Task: estimate the r²SCAN result for Ni₂FeV (space group P4/mmm).
Answer: electrons per atom (filled shells, V 3d) 3.9, band centre from the Fermi level (filled shells, V 3d) -2.64 eV, electrons per atom (filled shells, Fe 3d) 6.7, band centre from the Fermi level (filled shells, Fe 3d) -3.26 eV, electrons per atom (filled shells, Ni 3d) 8.8 and band centre from the Fermi level (filled shells, Ni 3d) -2.51 eV